Calculated properties

CaCu2Ge2 (space group I4/mmm) was studied in r2SCAN, where its L* (CIELAB colour) equals 67, its color coordinate a* equals 3, its CIELAB yellow-blue coordinate b* equals -5 and its CIELAB chroma equals 6. Ba3Fe2WO9 (space group P-3m1) was studied in r2SCAN, where its AFM–PM transition temperature TN equals 458 K, its mean-field ordering temperature equals 930 K, its asymptotic Curie temperature equals -939 K, its energy span of the magnon dispersion equals 102 meV, its maximum magnon propagation speed equals 37 km s⁻¹ and its minimum spin-wave velocity equals 15 km s⁻¹. Ca3NbN3 (space group Cmcm) was studied in r2SCAN, where its C11 equals 163 GPa, its C12 equals 82.0 GPa, its C13 equals 55.8 GPa, its C22 equals 116 GPa, its C23 equals 45.4 GPa and its C33 equals 147 GPa. Within r2SCAN, MgPd4Cu (space group C2/m) is found to have a ρλ along the worst axis of 13.0 ×10⁻¹⁶ Ω m². Within r2SCAN, Ti8V2Ir (space group C2/m) is found to have a Ti 3d PDOS at EF (states/eV/Ti atom) of 0.73, a V 3d PDOS at EF (states/eV/V atom) of 0.43 and an Ir 5d PDOS at EF (states/eV/Ir atom) of 0.13. Sc2Zr5O13 (space group R3) was studied in r2SCAN, where its me* (DOS) equals 7.5 m₀, its effective conduction band density of states (300 K) equals 5.2e+20 cm⁻³, its energy distance from the lowest conduction band to the next equals 0.00 eV, its hole effective mass equals 4.9 m₀, its hole DOS mass mdh equals 4.9 m₀ and its effective density of states in the valence band at 300 K equals 2.7e+20 cm⁻³. MgAuZn2 (space group Cmcm) was studied in r2SCAN, where its Im ε_inter at ħω = 3 eV equals 7.7 and its Im ε_inter at ħω = 5 eV equals 3.1. Within r2SCAN, Mg2Ru2In (space group Cmmm) is found to have a plasma energy ħω_p of 3.08 eV, a square root of the mean-square Fermi velocity of 4.33 ×10⁵ m/s, a bulk resistivity × electron mean free path of 25.6 ×10⁻¹⁶ Ω m², a minimum unscreened plasma frequency of 2.17 eV, a largest principal plasma frequency of 4.26 eV and a resistivity × MFP along the best axis of 13.8 ×10⁻¹⁶ Ω m².